## RuIr2Te6 in C2/m
r2SCAN meta-GGA results
absorptive part of the interband relative permittivity at 0.5 eV: 12
absorptive part of the interband relative permittivity at 0.75 eV: 10
absorptive part of the interband relative permittivity at 1 eV: 7.8
absorptive part of the interband relative permittivity at 1.25 eV: 17
absorptive part of the interband relative permittivity at 1.5 eV: 15
absorptive part of the interband relative permittivity at 2 eV: 20